Calculated properties

- bare Cu(111) slab, reaction [C6H6N]* + Ir(MeCp)(chd) → MeCp* + [C6H6N]Ir(chd) (Ir(MeCp)(chd) = (1,3-cyclohexadiene)(methylcyclopentadienyl)iridium) at a full inhibitor layer of aniline (bound by aniline → C6H6N* + ½ H2; 5.4 per nm²), less one molecule per cell,, lateral cell area: 1.48 nm²: rev-vdW-DF2//r2SCAN+rVV10 (remark: not checked against measurements; an inhibitor lifts off the surface, over an unknown barrier; from a constrained structure, not a true saddle; includes a rearrangement of the surface; the products lie above the transition state; the top may be a constrained point on the way into the layer) transition-state energy (relative to the separated reactants) 1.85 eV
- bare Mo(110) slab, reaction [C6H5N]H* + Al(iBu)3 → [C6H5N]Al(iBu)2* + isobutane (Al(iBu)3 = triisobutylaluminium) at a full inhibitor layer of aniline (bound by aniline → C6H6N* + ½ H2; 2.6 per nm²), lateral cell area: 1.54 nm²: optB88-vdW//r2SCAN+rVV10 (remark: not checked against measurements) transition-state energy (relative to the separated reactants) -0.07 eV, activation barrier (from the adsorbed state) 1.25 eV, reaction energy (from the separated reactants to the adsorbed products) -1.96 eV, reaction energy (from the separated reactants to the separated products) -1.43 eV